We ran DFT-LDA on trigonal SnGeSi₄ (space group No. 156) and found that its calculated gap between the highest occupied and lowest unoccupied levels is 0.053 eV.

We ran DD-r2SCANH on a neutral interstitial H atom in monoclinic Ge₂OF₄ (space group No. 9) (28-site supercell) and found that its calculated gap between the highest occupied and lowest unoccupied levels is 4.979 eV and its net spin magnetisation per cell is 1 μB.

We ran HISS+SOC on rhombohedral Pb₄SnSe₅ (space group No. 166) and found that its calculated gap between the highest occupied and lowest unoccupied levels is 0.056 eV.

When Ta substituting for Ti in TiMoSTe3 (space group P3m1) (1 in 4) is calculated with r2SCAN+rVV10, the calculated gap between the highest occupied and lowest unoccupied levels is 0.000 eV.

We ran hybrid DFT (HSE06) on BaMnP2S8 (space group P-3) and found that its calculated gap between the highest occupied and lowest unoccupied levels is 0.519 eV and its largest local spin magnetic moment μ_spin is 3.677 μB.

We ran hybrid DFT (HSE06) on a neutral H interstitial in In2Ga2P3As (space group R3m) (48-atom cell) and found that its calculated gap between the highest occupied and lowest unoccupied levels is 0.000 eV.

When F substituting for O (site 4 of 5) in triclinic Li₂UMo₂O₁₀ (space group No. 2) (F doping level: 10%) is calculated with r2SCAN50, the calculated gap between the highest occupied and lowest unoccupied levels is 4.644 eV, the net spin magnetisation per cell is 1 μB and the largest local spin magnetic moment μ_spin is 0.442 μB.

When monoclinic Cd₂Sn₂AsSb₃ (space group No. 5) is calculated with HSE12s, the calculated gap between the highest occupied and lowest unoccupied levels is 0.121 eV.

We ran HSE12s on Ge substituting for Sn in SnHgS2 (space group P-3m1) (1 in 9) and found that its calculated gap between the highest occupied and lowest unoccupied levels is 0.159 eV.

We ran hybrid DFT (HSE06) on a neutral Ge vacancy defect in cubic HfNiGe (space group No. 216) (24-site supercell) and found that its calculated gap between the highest occupied and lowest unoccupied levels is 0.090 eV.

When a neutral Al vacancy defect (4-fold site) in triclinic Ga₃AlN₂P₂ (space group No. 1) (32-site supercell) is calculated with DFT (r2SCAN), the calculated gap between the highest occupied and lowest unoccupied levels is 0.000 eV.

We ran hybrid DFT (HSE06) on a neutral P vacancy defect (next to 3 B) in orthorhombic Ga₂B₃P₅ (space group No. 44) (30-site supercell) and found that its calculated gap between the highest occupied and lowest unoccupied levels is 0.000 eV.